DFT results

hybrid DFT (HSE06) predicts that an O vacancy with added F near the interface of amorphous SiO2 on amorphous InGaZnO4 (0.1 Å into the amorphous SiO2 from interface 2) (remark: one site in one model; one charge is only metastable; the glass itself may hold the carrier; this method missed its lab check) has an Et − Ev (+1/0), a-InGaZnO4 of 3.39 eV and an Et − Ev (+1/-1), a-InGaZnO4 of 2.86 eV.